{"compound": "ordered Hf₀.₅Zr₀.₅O₂", "space_group": "Pc", "system": "zinc-for-hafnium substitution, polar orthorhombic phase, Hf and Zr in alternate (001) planes, charge -2", "method": "DFT-r2SCAN", "remark": "such values missed their lab check", "initial-state O 1s binding-energy shift from the perfect crystal (one atom 2.0 Å from the defect's centre) [eV]": -0.49, "initial-state O 1s binding-energy shift from the perfect crystal (mean over 2 atoms 2.1 Å from the defect's centre) [eV]": -0.52, "initial-state O 1s binding-energy shift from the perfect crystal (one atom 2.2 Å from the defect's centre) [eV]": -0.49, "initial-state O 1s binding-energy shift from the perfect crystal (one atom 2.3 Å from the defect's centre) [eV]": -0.62, "initial-state O 1s binding-energy shift from the perfect crystal (one atom 2.4 Å from the defect's centre) [eV]": -0.76, "initial-state O 1s binding-energy shift from the perfect crystal (one atom 2.6 Å from the defect's centre) [eV]": -0.66}
{"compound": "HfO₄Si", "space_group": "I4₁/amd", "system": "hydrogen interstitial, charge 0, spin 1/2, about C2 symmetry, nucleus: Hf with 8 O at 2.11 to 2.26 Å, 3.23 Å from the atom with the most spin, mean of 2 alike", "method": "r2SCAN on HSE06 geometries", "remark": "this charge is never the stable one", "net spin on the atom (in its Voronoi cell) [electrons]": 0.003}
{"compound": "bare Mo(110) versus amorphous Si₃N₄ with 4.3 NH₂ and 4.3 NH per nm²", "system": "initial uptake of bis(acetylacetonato)dioxomolybdenum after the inhibitor aniline (100 Pa; a full layer wherever it stays), precursor at 10 Pa", "method": "transition-state theory on r2SCAN+rVV10 (no better than guessing on published processes)", "remark": "this method missed its lab check on sticking probabilities; first steps on ideal surfaces, not a film's selectivity; one patch of a glass that a learned potential made; the limits are for a further step that takes 1 s or no time; the slab has a lower form; this approach missed its lab check on selectivity; uptake on Mo(110) is rough; uptake on Si3N4 may be too low", "lower limit of log10 of the uptake rate on Mo(110) over that on Si3N4 (350 °C)": -5.0, "upper limit of log10 of the uptake rate on Mo(110) over that on Si3N4 (350 °C)": -3.4}
{"compound": "aminated monoclinic HfO₂(001) with 3.8 nm⁻² of bridging NH₂ and 3.8 nm⁻² of bridging OH", "system": "etch step *Hf + *OH + HI(g) → *Hf-I + H2O(g) (HI turning OH into H2O), 1.06 nm² cell", "method": "HSE06-D3(BJ)//r2SCAN+rVV10", "remark": "not checked against measurements; other bonds change too; the surface is metastable, as it has a lower form", "reaction energy (from the separated reactants to the separated products) [eV]": 0.51, "reaction energy (from the separated reactants to the adsorbed products, before desorption) [eV]": -1.73, "desorption energy of the gaseous product [eV]": 2.23}